{"compound": "CaThV2O8", "space_group": "C2/c", "method": "r2SCAN+U", "formation energy from the elements [eV atom⁻¹]": -3.15}
{"compound": "TmS2", "space_group": "P4/nmm", "method": "r2SCAN+rVV10, for the best-conducting or the mean polarisation", "energy of the first plasmon for the polarisation of highest conductivity or averaged over polarisations [eV]": 2.62}
{"compound": "Sb2O6S", "space_group": "C2/c", "system": "gap: G0W0", "method": "the Bethe-Salpeter equation (on r2SCAN's bands, from G0W0's gap)", "calculated optical gap (first bright exciton, based on the G₀W₀ band gap) [eV]": 4.71}
{"compound": "MnSm2N2", "space_group": "I4/mmm", "method": "r2SCAN", "remark": "4f moments left out", "magnetic moment per atom [μ_B/atom]": 0.00}
{"compound": "TcZr8", "space_group": "R-3", "system": "(12-32) slab", "method": "r2SCAN", "workfunction [eV]": 3.33}
{"compound": "Al4InN5", "space_group": "Cmc2_1", "method": "r2SCAN+rVV10", "formation energy from the elements [eV atom⁻¹]": -1.35}
{"compound": "Ca2MgN2", "space_group": "P21/c", "system": "(100) surface", "method": "r2SCAN", "surface energy γ [J m⁻²]": 0.69}
{"compound": "TiNiNa2O4", "space_group": "C2/c", "method": "r2SCAN+U, with HSE06's ε∞", "low-frequency dielectric constant": 16.9}
{"compound": "Ta3CaON5", "space_group": "P1", "system": "(112) slab", "method": "r2SCAN", "surface energy γ [J m⁻²]": 1.39}
{"compound": "Ca3Ba3Na", "space_group": "I4mm", "method": "r2SCAN", "formation energy from the elements [eV atom⁻¹]": 0.01}
{"compound": "TmCuMgS3", "space_group": "R3m", "method": "r2SCAN+rVV10", "mean atomic volume [Å3/atom]": 20.4}
{"compound": "CuAu-ordered Ga2SbAs", "method": "G0W0@r2SCAN", "hole Fermi-surface complexity factor from one-shot GW": 0.7, "single-shot GW effective mass of holes in the lightest direction [m_e]": 0.27, "G₀W₀ quasiparticle hole mass in the direction of largest mass [m_e]": 0.38, "assured hole Fermi-surface complexity factor N_v*K* at the G₀W₀ level": 0.7, "assured hole density-of-states effective mass (G0W0) [m_e]": 0.23}